Calculated properties

15R-ZnS (space group R3m, #160), shear strain of +3.38% between the [11̄00] and [0001] directions; BLYP; hole mass (harmonic mean over directions) 0.415 m_e; energy relative to the unstrained cell 2.116 meV/atom; shear stress 0.923 GPa; vs experiment: unstrained ZnS (wurtzite, P63mc): hole mass 0.6 m_e
rhombohedral GeSi₁₃ (space group R3m, #160); DFT-PBE; hole mass (harmonic mean over directions) 0.220 m_e
tetragonal SrCaHf₂O₆ (space group P4/mmm, #123); LDA+U (remark: doubtful); hole mass (harmonic mean over directions) 1.246 m_e
orthorhombic HfO₂ (space group Pca2₁, #29); rev-vdW-DF2; hole mass (harmonic mean over directions) 1.909 m_e
orthorhombic Mo₂STe₃ (space group Imm2, #44), biaxially strained by +0.5% in the (010) plane; rev-vdW-DF2; hole mass (harmonic mean over directions) 1.533 m_e; energy relative to the unstrained cell 0.556 meV/atom; mean in-plane stress, positive in tension 0.840 GPa
monoclinic GeSSe (space group Pc, #7); DFT-PBE; hole mass (harmonic mean over directions) 0.533 m_e
YGaN2 (space group P-4m2); DFT-PBEsol; hole mass (harmonic mean over directions) 1.454 m_e
LiAgCl2 (space group R-3m), -3% uniaxial strain along [0001], other dimensions held; DFT-PBEsol; hole mass (harmonic mean over directions) 0.936 m_e; energy relative to the unstrained cell 3.719 meV/atom; uniaxial stress, positive in tension -2.037 GPa
In5GaP3As3 (space group Cm); DFT-PBE (remark: doubtful: the gap is so narrow that the bands may be inverted); hole mass (harmonic mean over directions) 0.052 m_e
BaTiCO (space group P3m1); SCAN; hole mass (harmonic mean over directions) 2.116 m_e
ZrCl4 (space group P2/c), at 8 GPa; PBE+D3(BJ) (remark: doubtful); hole mass (harmonic mean over directions) 1.094 m_e
orthorhombic SnSiO₄ (space group C222₁, #20); DFT-PBEsol (remark: doubtful); hole mass (harmonic mean over directions) 3.803 m_e